When HgF2 (Fm-3m) is measured, the cohesive energy is 2.25 eV per atom (heats of formation). With r2SCAN+rVV10, we obtain for cubic mercury(II) fluoride a ρ_calc of 9.42 g/cm^3, a signed distance to the hull of all other phases (positive above) of 8 meV per atom and a cohesive energy of the solid of 2.49 eV per atom.